Al/Ni-terminated NiAl(110) with one Ni atom 0.2 Å below the surface replaced by In, indium relaxes away from the ideal site by rev-vdW-DF2 => height of In above the clean surface's top atoms 1.04 Å, displacement of In from the lattice site 1.24 Å, distance from In to the nearest Al 2.80 Å, distance from In to the nearest Ni 3.07 Å, Bader charge of In -0.27 e, largest displacement of a host atom 0.13 Å
Pd(100) slab with a single In-for-Pd substitution at 3.9 Å depth by rev-vdW-DF2 => height of In above the clean surface's top atoms -3.84 Å, displacement of In from the lattice site 0.04 Å, distance from In to the nearest Pd 2.77 Å, Bader charge of In 0.82 e, largest displacement of a host atom 0.09 Å
In in place of one Si atom 4.5 Å below the Si-terminated IrSi(011) surface, axes b < a < c by rev-vdW-DF2 (remark: a whole plane shifted sideways, so it may depend on the slab's size) => height of In above the clean surface's top atoms -4.46 Å, displacement of In from the lattice site 0.43 Å, distance from In to the nearest Ir 2.61 Å, distance from In to the nearest Si 2.88 Å, Bader charge of In 0.73 e, largest displacement of a host atom 0.60 Å
single In_Si defect 4.6 Å beneath the Si-terminated NiSi₂(111) surface by rev-vdW-DF2 => height of In above the clean surface's top atoms -4.56 Å, displacement of In from the lattice site 0.06 Å, distance from In to the nearest Ni 2.49 Å, distance from In to the nearest Si 2.76 Å, Bader charge of In 0.48 e, largest displacement of a host atom 0.21 Å
Cu(111) slab with a single In-for-Cu substitution at 4.1 Å depth by rev-vdW-DF2 => height of In above the clean surface's top atoms -4.08 Å, displacement of In from the lattice site 0.06 Å, distance from In to the nearest Cu 2.61 Å, Bader charge of In 0.37 e, largest displacement of a host atom 0.16 Å
single In_Si defect 1.9 Å beneath the Si-terminated TaSi₂(101̄2) surface by rev-vdW-DF2 => height of In above the clean surface's top atoms -1.84 Å, displacement of In from the lattice site 0.07 Å, distance from In to the nearest Si 2.67 Å, distance from In to the nearest Ta 2.70 Å, Bader charge of In -0.09 e, largest displacement of a host atom 0.39 Å
In in place of one Al atom 4.0 Å below the Al-terminated Al3Ta(110) surface by rev-vdW-DF2 => height of In above the clean surface's top atoms -3.93 Å, displacement of In from the lattice site 0.04 Å, distance from In to the nearest Ta 2.77 Å, distance from In to the nearest Al 2.89 Å, Bader charge of In -0.54 e, largest displacement of a host atom 0.12 Å
W(110) slab with a single In-for-W substitution at 2.2 Å depth by rev-vdW-DF2 => height of In above the clean surface's top atoms -2.14 Å, displacement of In from the lattice site 0.02 Å, distance from In to the nearest W 2.81 Å, Bader charge of In 0.12 e, largest displacement of a host atom 0.16 Å
substitutional In at a top-layer Al site of the Al-terminated RuAl(100) surface by rev-vdW-DF2 => height of In above the clean surface's top atoms 0.48 Å, displacement of In from the lattice site 0.48 Å, distance from In to the nearest Ru 2.74 Å, distance from In to the nearest Al 3.04 Å, Bader charge of In 0.17 e, largest displacement of a host atom 0.02 Å
Al/Co-terminated CoAl(110) with one Co atom 4.1 Å below the surface replaced by In by rev-vdW-DF2 => height of In above the clean surface's top atoms -4.03 Å, displacement of In from the lattice site 0.11 Å, distance from In to the nearest Al 2.60 Å, distance from In to the nearest Co 2.77 Å, Bader charge of In -0.84 e, largest displacement of a host atom 0.29 Å
ferromagnetic Co(0001) with one Co atom at a depth of 1.9 Å replaced by In by rev-vdW-DF2 => height of In above the clean surface's top atoms -1.90 Å, displacement of In from the lattice site 0.04 Å, distance from In to the nearest Co 2.55 Å, Bader charge of In 0.36 e, change in the slab's magnetic moment -3.0 μB, largest displacement of a host atom 0.21 Å
one In atom filling a single Mo vacancy 4.1 Å beneath the Si-terminated (110) facet of Mo₃Si by rev-vdW-DF2 => height of In above the clean surface's top atoms -4.04 Å, displacement of In from the lattice site 0.08 Å, distance from In to the nearest Mo 2.58 Å, distance from In to the nearest Si 2.78 Å, Bader charge of In 0.19 e, largest displacement of a host atom 0.17 Å
substitutional In on one Si site 0.5 Å below the Si-terminated (112) surface of tetragonal WSi₂ by rev-vdW-DF2 => height of In above the clean surface's top atoms 0.11 Å, displacement of In from the lattice site 0.63 Å, distance from In to the nearest Si 2.78 Å, distance from In to the nearest W 2.91 Å, Bader charge of In 0.26 e, largest displacement of a host atom 0.18 Å
In in place of one Ni atom in the top plane of the ferromagnetic Ni(111) surface by rev-vdW-DF2 => height of In above the clean surface's top atoms 0.70 Å, displacement of In from the lattice site 0.70 Å, distance from In to the nearest Ni 2.60 Å, Bader charge of In 0.41 e, change in the slab's magnetic moment -1.8 μB, largest displacement of a host atom 0.04 Å
Rh(100) slab with a single In-for-Rh substitution at 3.7 Å depth by rev-vdW-DF2 => height of In above the clean surface's top atoms -3.71 Å, displacement of In from the lattice site 0.02 Å, distance from In to the nearest Rh 2.75 Å, Bader charge of In 0.70 e, largest displacement of a host atom 0.09 Å
one In atom filling a single Ni vacancy 4.0 Å beneath the Ni/Si-terminated (111) facet of NiSi, unit cell with b < a < c by rev-vdW-DF2 (remark: metastable, as a structure with a displaced host atom lies over 1 eV lower) => height of In above the clean surface's top atoms -3.84 Å, displacement of In from the lattice site 0.14 Å, distance from In to the nearest Si 2.55 Å, distance from In to the nearest Ni 2.65 Å, Bader charge of In 0.28 e, largest displacement of a host atom 0.37 Å